revTPSS gives Al₄As₂NP [Pmm2, orthorhombic] (remark: doubtful: it includes the strain energy of another functional's geometry) a ΔHf of -0.5 eV atom⁻¹.